- CuInGeSe$_{4}$ (I$\bar{4}$, No. 82): HSE06+SOC intrinsic Seebeck coefficient at 900 K with DOS scattering -909 uV/K
- Ba$_{5}$PtSe$_{4}$ (I4/mmm, No. 139), 300 K: r2SCAN+rVV10 frequency ω at which the normalized cumulative κ$_{L}$ reaches 50% 52 cm^-1, frequency ω at which the normalized cumulative κ$_{L}$ reaches 90% 97 cm^-1